Calculated properties

amorphous In-Ga-Zn oxide (In:Ga:Zn = 2:1:3), Zn atom (bonded to 4 O at 1.90 to 2.04 Å), defect-free, quenched sample 3 by HSE06 on r²SCAN geometries (remark: such values missed their lab check; a learned potential made the glass) => quadrupole coupling C_Q of ⁶⁷Zn 22.9 MHz
a-In-Zn-O (cation ratio In:Zn = 1:2), Zn atom (bonded to 4 O; 3.60 Å from the defect) at an O vacancy with one H 2.9 Å away (charge -1; as H on metal; the missing O was bonded to 1 In and 3 Zn; the metals nearest to the vacant site are Zn at 1.5 Å, Zn at 1.6 Å, Zn at 1.9 Å, In at 2.7 Å and In at 2.9 Å) by LAK on r²SCAN geometries (remark: such values missed their lab check; a learned potential made the glass; metals trap two of the electrons, and in HSE06 such forms are almost never as stable as charge +1) => quadrupole coupling C_Q of ⁶⁷Zn 13.9 MHz